Calculated properties

Calculations on AuScO$_{2}$ [P6$_{3}$/mmc, No. 194] (biaxial ε$_{∥}$ = -1.5%, (0001) plane) with DFT (PBEsol) yield an average electron effective mass of 0.60 m_e. With DFT (PBEsol), we obtain for TaNbO$_{5}$ [Pm, No. 6] (biaxial ε$_{∥}$ = -0.75%, (001) plane) (remark: doubtful) an average electron effective mass of 0.71 m_e. Calculations on LaCuZr$_{2}$O$_{6}$ [P4/mmm, No. 123] with DFT (PBEsol) yield an average electron effective mass of 0.37 m_e. With SCAN, we obtain for cubic KPbCl$_{3}$ an average electron effective mass of 0.27 m_e. With DFT (r2SCAN), we obtain for Zr3SiO8 [P2/m] (on the lattice of Sn3SiO8) an average electron effective mass of 0.73 m_e. Calculations on MgCdZnO$_{3}$ [P3m1, No. 156] (uniaxial [1-100] strain of -0.75%) with PBE+D3(BJ) yield an average electron effective mass of 0.19 m_e. Calculations on LaLuO$_{3}$ (lanthanum lutetium oxide) [C2/m, No. 12] (uniaxial strain ∥ [010]: +1.5%, transverse dimensions constant) with DFT (PBE) yield an average electron effective mass of 1.37 m_e. With DFT (PBEsol), we obtain for Sc$_{2}$In$_{3}$AlN$_{6}$ [Pm, No. 6] (uniaxial [100] strain of +2%) an average electron effective mass of 0.31 m_e. Calculations on tetragonal barium titanate (biaxial ε$_{∥}$ = +1.5%, (100) plane) with DFT (PBEsol) yield an average electron effective mass of 0.62 m_e. As measured, BaTiO3 (P4mm) has an electron mass of 6.5 m_e (n-type). Calculations on MgCdZn2Si2O8 [C2] (-1.5% biaxial strain in the (010) plane, other dimensions held) with SCAN yield an average electron effective mass of 0.36 m_e. With DFT (PBE), we obtain for InHF2 [P4/mmm] (on the lattice of ScHF2) an average electron effective mass of 0.30 m_e. With GFN1-xTB (tight binding), we obtain for ordered W$_{0.5}$Mo$_{0.5}$S$_{2}$ [Pm, No. 6] (biaxial ε$_{∥}$ = +1%, (001) plane) (remark: doubtful) an average electron effective mass of 0.72 m_e. With DFT-LDA, we obtain for ordered AlSe$_{0.75}$S$_{0.25}$ [P3m1, No. 156] an average electron effective mass of 0.76 m_e. Calculations on InGaAlP3 [Imm2] (on the lattice of InGaAlAs3) with PBEsol+D3(BJ) yield an average electron effective mass of 0.07 m_e. Calculations on Cu4In3ScO8 [P2/m] with DFT-LDA yield an average electron effective mass of 0.49 m_e. Calculations on Mo4S5Se3 [Cm] (-3.6% biaxial strain in the (100) plane, other dimensions held) with PBE+D3(BJ) (remark: doubtful) yield an average electron effective mass of 0.43 m_e. With PBEsol+D3(BJ), we obtain for Ga$_{5}$AlP$_{6}$ [C222, No. 21] (biaxial ε$_{∥}$ = +1.2%, (001) plane) an average electron effective mass of 0.31 m_e. Calculations on Ba$_{3}$HfTi$_{2}$O$_{9}$ [P4/mmm, No. 123] with DFT (PBEsol) yield an average electron effective mass of 0.61 m_e. Calculations on a nanosheet of ordered Hf$_{0.5}$Zr$_{0.5}$Se$_{2}$ (uniaxial Δa/a$_{0}$ = -1.5%, with a the shortest lattice vector) with DFT (PBEsol) (remark: doubtful: the gap is so narrow that the bands may be inverted) yield an average electron effective mass of 0.27 m_e. With PBE+D3(BJ), we obtain for 1T-hafnium disulfide an average electron effective mass of 0.56 m_e. Calculations on GeSiO4 [C2] (+2.4% uniaxial strain along [100]) with optB88-vdW yield an average electron effective mass of 1.41 m_e. With GFN1-xTB (tight binding), we obtain for 21R-silicon carbide (biaxial ε$_{∥}$ = -0.8%, (0001) plane) an average electron effective mass of 0.57 m_e. In the lab, unstrained SiC (phase not stated) shows an electron mass of 0.6 m_e. Calculations on fluorite calcium fluoride with GLLB-SC yield an average electron effective mass of 0.62 m_e. With DFT (PBEsol), we obtain for ordered Hf$_{0.5}$Zr$_{0.5}$GeO$_{4}$ [I-4, No. 82] an average electron effective mass of 0.80 m_e.